crystal  symmetry  functional  result
CuV$_2$(P$_2$O$_7$)$_2$  P2$_1$/c  r²SCAN+U  average Bader volume of Cu 13.4 Å³; average Bader volume of V 7.9 Å³; average Bader volume of P 2.8 Å³; average Bader volume of O 15.8 Å³
Mg$_8$In$_2$Bi  C2/m  r²SCAN  average Bader volume of Mg 12.8 Å³; average Bader volume of In 49.2 Å³; average Bader volume of Bi 54.6 Å³